DFT results

Ca-Zn-Al compound CaZnAl (space group R-3m, #166) by r²SCAN -> mean Bader basin volume (Ca) 14.5 Å³, mean Bader basin volume (Zn) 23.2 Å³, mean Bader basin volume (Al) 23.2 Å³
Sr-Au-Ga-Al compound Sr2Au4Ga3Al (space group P-4m2, #115) by r²SCAN -> electrons per atom (filled shells, Al 3p) 2.4, band centre from the Fermi level (filled shells, Al 3p) -3.06 eV
SrBi6V4O20 (space group P-1) by r²SCAN -> bulk over shear modulus 1.64, longitudinal sound speed 3.68 km/s, transverse sound speed 2.13 km/s, mean sound speed 2.37 km/s, Debye temperature 286 K, minimum lattice thermal conductivity 0.73 W/(m K)
Ti-Mo-Zn compound Ti6MoZn5 (space group Cmmm, #65) by r²SCAN -> interband ε2 (0.5 eV) 35, interband ε2 (0.75 eV) 32, interband ε2 (1 eV) 31, interband ε2 (1.25 eV) 28, interband ε2 (1.5 eV) 29, interband ε2 (2 eV) 23
FeVO4·H2O (space group P-1) by r2SCAN+U -> elastic constant (C44) 36.6 GPa, elastic constant (C55) 28.7 GPa, elastic constant (C66) 53.6 GPa, elastic constant (C14) -4.2 GPa, elastic constant (C15) -5.2 GPa, elastic constant (C16) 0.5 GPa
sodalite-type Li4Al3Si3O12Cl by r2SCAN+SOC -> valence spin splitting 0.00 meV, conduction spin splitting 0.00 meV
(O2)Zn2F5 (space group Cmmm, #65) by r²SCAN -> energy of formation -1.71 eV/atom
barium titanium oxide Ba3TiO5 (space group I4/mcm, #140) by r²SCAN -> mean Bader basin volume (Ba) 23.6 Å³, mean Bader basin volume (Ti) 8.1 Å³, mean Bader basin volume (O) 16.0 Å³